Computed values

r²SCAN+rVV10 predicts that BaSb3 [C2/m] has an α_sol (flat surface) of 57 %, a −ε1/ε2 at 633 nm of 0.00, a reflectance at 633 nm of 45 %, a visible light transmittance of a film 10 nm thick of 23 %, a reflectance contrast between polarisations at 633 nm of 11 points and an intermediate-to-maximum principal plasma frequency ratio of 0.67.
optB86b-vdW gives InSnSeCl [Pmn21] an E_f of -0.72 eV atom⁻¹.
DFT-r2SCAN gives Sc2Se3 [Immm] a static dielectric constant κ of 20.5.
PBEsol with the coupling to phonons gives HgSb2 [P-3m1] an electronic specific heat coefficient γ of 4.31 mJ/(mol K²).
r²SCAN+rVV10 predicts that PPoY2 [R-3m] has an E_f of -1.64 eV atom⁻¹.
rev-vdW-DF2 predicts that HfIrTe [F-43m] has a magnetization M of 0.00 μB per atom.
DFT-r2SCAN predicts that Bi2CsIr2 [I4/mmm] (wavelength: 560, thickness: 10) has a minimum principal-axis plasma energy ħω_p,min of 1.97 eV, an intermediate-to-maximum principal plasma frequency ratio of 1, a transparency bandwidth above the lowest plasmon energy of 0.00 eV, a reflectance at 560 nm of 43 %, a −ε1/ε2 at 560 nm of 0.00 and a lightness in CIE L*a*b* colour space of 70.
isotropic Eliashberg theory in PBEsol, with spin-orbit coupling gives BaPb [Cmcm] a Tc (iso. Eliashberg, w/ SOC) of 0.0 K.
DFT-PBEsol gives RuTh3 [Cmcm] a D_calc of 12.49 g/cc and a total density of states (TDOS) at EF of 1.08 per eV per atom.
r²SCAN, from the optical spectrum gives Se4Zr3 [Cmmm] a ħω_p (Drude) of 4.58 eV.
DFT-r2SCAN predicts that IrRhSn2 [P-3m1] has a calculated VBM–CBM gap of 0.00 eV.
a learned potential, quasi-harmonic to first order, on a structure that the potential relaxed and DFT didn't gives NaP4Sc4 [P4/nmm] an average linear thermal expansion coefficient at 300 K (machine-learning potential) of 11.5 ppm/°C, a linear thermal expansivity α averaged over 300–1000 K with a machine-learned force field of 12.4 ppm/°C, a thermodynamic Grüneisen parameter at 300 K computed with a machine-learned interatomic potential of 1.07, a MLIP-predicted isochoric thermal pressure coefficient at 300 K of 1.89 MPa/K, a linear thermal expansion coefficient along the a axis at 300 K from a machine-learning potential of 9.0 ppm/°C and a MLIP-predicted axial thermal expansion coefficient αb at 300 K of 9.0 ppm/°C.
DFT-r2SCAN gives MgP2Zn2 [P-3m1] an E_f of -0.49 eV atom⁻¹.
DFT-r2SCAN predicts that B4MoU [P6/mmm] has an E_f of -0.55 eV atom⁻¹.
DFT-PBEsol gives C15 Fe2Zr a ρel-ph (T = 300 K, lowest-resistivity direction) of 25.84 uOhm cm, an average phonon-limited current spin polarization of 38 %, an absolute value of the average spin polarisation of the phonon-limited current of 38 % and a max. current spin polarization P_max over all directions (e–ph scattering only) of 38 %.
DFT-HSE06 gives scheelite-type AsLaO4 a magnetization M of 0.00 μB per atom.
r²SCAN+rVV10 gives TlScSe2 [P63/mmc] a volume of 25.9 Å^3/atom.
r²SCAN+rVV10 gives CsIn2C4 [Pmma] a magnetization M of 0.00 μB per atom.
DFT-r2SCAN predicts that BePt [P2_13] has an E_f of -0.65 eV atom⁻¹.
DFT-r2SCAN gives CrB-type NbB [Cmcm] a Drude plasma frequency calculated with r2SCAN of 4.90 eV, a ρ(300 K) for 8 nm × 8 nm wire from r2SCAN of 24.0 uOhm cm, a resistivity due to phonon scattering at 77 K, calculated with Ziman's formula of 0.62 uOhm cm, a temperature coefficient of the phonon-limited resistivity at 300 K in r2SCAN of 0.46 % per K, a Drude momentum relaxation time at T = 300 K calculated with r²SCAN of 21.0 fs and a maximum-to-minimum directional resistivity ratio from the r²SCAN functional of 1.53.
r²SCAN+rVV10 with independent particles and HSE06's gap, at long wavelengths predicts that K2Na2P2Sr [R-3m] has a Δn(ω→0) in the IPA of 0.033 and an index of refraction n(λ → ∞) at the independent-particle level of 2.52.
strained cells' stresses (r²SCAN+rVV10) gives GeP3SbSi [Pnma] (temperature: 300, bands: hse06, carriers: holes, doping: 19) a longitudinal elastic constant cl (input to AMSET) of 61 GPa.
DFT-r2SCAN predicts that Mo2CH [I4_1/amd] has a volume of 9.6 Å^3/atom.
DFT-r2SCAN gives Zn2Ga2Te5 [Imm2] a D_calc of 5.46 g/cc, an E_hull (compound itself excluded from the hull) of 33 meV per atom and an atomization energy per atom of 2.68 eV atom⁻¹.